Simulation summary

r²SCAN run on Hf3CP2 (#71) (remark: without LO-TO splitting) finished: highest zone-center phonon frequency = 511 cm⁻¹
DFT-LDA run on Mn3RhAs (P-4m2) (remark: doubtful: it relaxed to a cell whose proportions differ from the given one's by over 8%) finished: formation energy = 0.5 eV per atom
r²SCAN run on MnZn3Te4 (#111), under biaxial strain of -1.6% in the (110) plane finished: highest zone-centre vibration of the computed cell = 213.2 cm⁻¹, largest spin moment on one atom = 4.451 μB, energy relative to the unstrained cell = 4.061 meV/atom, mean in-plane stress, positive in tension = -1.390 GPa
GGA-PBEsol run on NaH (P63/mmc) finished: static dielectric constant = 10
GGA-PBEsol run on CaBiAlO4 (C2/m) finished: formation energy = -2.3 eV per atom
rev-vdW-DF2 run on HfZrZnIn (#139) finished: density of states within about 0.4 eV of the Fermi level = 0.802 states/eV per atom, energy of mixing from Zr2ZnIn and Hf2ZnIn in the P4/mmm structure = -4.152 meV/atom
HISS run on ordered MgS0.25Te0.25Se0.5 (#38) finished: mean electron effective mass = 0.24 electron masses
evGW@r²SCAN run on PbCd4Te2Se3 (#8) finished: calculated band gap = 2.3 eV
OFR2 run on ordered Ta0.8Nb0.2 (#166) finished: volume = 18 Å³ per atom
r²SCAN run on In4AlGaP2As4 (#8) finished: density = 4.950 g/cm³, mean distance to the nearest neighbour = 2.511 Å, lattice constant a = 21.69 Å, lattice constant b = 4.171 Å, lattice constant c = 7.215 Å, β of the conventional cell = 109.4 °
GGA-PBEsol run on PtRhAl2 (#139) finished: density of states within about 0.2 eV of the Fermi level = 0.257 states/eV per atom, mean Fermi velocity = 8.822 10⁵ m/s, shear modulus (Hill average) = 86.93 GPa, Young's modulus (Hill average) = 229.1 GPa, elastic constant C11 = 309.5 GPa, elastic constant C12 = 145.2 GPa
PET-OMat-S+D3(BJ) (machine-learned potential) run on CdHg2Zn3S6 (#25) (remark: without LO-TO splitting) finished: highest zone-center phonon frequency = 307 cm⁻¹
r²SCAN run on AgInGa (Ima2), on the lattice of AgInSn finished: density of states within about 0.2 eV of the Fermi level = 0.417 states/eV per atom, Drude plasma energy (mean over directions) = 6.919 eV, resistivity times mean free path, ρλ (mean over directions) = 11.05 10⁻¹⁶ Ω m²
r²SCANh run on Ga3NPAs (Imm2), on the lattice of Al3NPAs finished: calculated smallest direct gap = 0.804 eV
SevenNet-l3i5+D3(BJ) (machine-learned potential) run on CdSbO2F (P21/m), -0.5% biaxial strain in the (100) plane finished: lowest optical phonon at the zone centre (negative if imaginary) = -48.42 cm⁻¹
r²SCAN run on InGaZnO4 (#160), under biaxial strain of -2% in the (0001) plane finished: lattice constant a = 3.253 Å, lattice constant c = 26.29 Å, density = 6.492 g/cm³, mean distance to the nearest neighbour = 1.976 Å, shortest distance from O to its first shell of neighbours = 1.878 Å, longest distance from O to its first shell of neighbours = 2.178 Å [lab value: InGaZnO4 (R-3m): density = 6.1 g/cm³ (single crystal, epitaxial film, X-ray reflectivity)]
r²SCAN+rVV10 run on HgCN2 (#14) finished: lowest optical phonon at the zone centre (negative if imaginary) = 31.92 cm⁻¹
GGA-PBEsol run on AlNbO4 (#216), at 6 gigapascals finished: static dielectric constant = 4 [lab value: AlNbO4 (C2/m) at ambient pressure: static permittivity = 12 (ceramic, microwave frequency)]
DSH+SOC run on La4N2O3 (C2/m) finished: calculated smallest direct gap = 3.354 eV
SevenNet-0 (machine-learned potential) run on Ba2Ag5YSe5S (#8) finished: shear modulus (Hill average) = 15.47 GPa, Young's modulus (Hill average) = 41.46 GPa, Poisson's ratio (Hill average) = 0.340, longitudinal speed of sound in a polycrystal = 3.243 km/s, transverse speed of sound in a polycrystal = 1.598 km/s, elastic Debye temperature = 180.2 K
GGA-PBEsol run on Ga3NPBi (#1) finished: volume = 20 Å³ per atom
GGA-PBEsol run on SrGeSe2 (#8) finished: lowest optical phonon at the zone centre (negative if imaginary) = -26.14 cm⁻¹
GW (G₀W₀@HSE06) run on NaYIn2Cl6 (R3), on the lattice of NaScIn2Cl6 finished: calculated smallest direct gap = 5.737 eV
GGA-PBEsol run on Y2LuAlO6 (#148), under biaxial strain of -1% in the (10-10) plane finished: lowest optical phonon at the zone centre (negative if imaginary) = 138.9 cm⁻¹, mean electronic relative permittivity = 4.354, long-wavelength refractive index (mean over directions) = 2.087